DFT results

Task: estimate the DFT-PBEsol result for the IrRhCoNi (11-20) surface (#160) (3.9 Å film).
Answer: density of states within about 0.2 eV of the Fermi level 1.692 states/eV per atom, spin polarisation near the Fermi level -24.91 % and largest spin moment on one atom 1.890 μB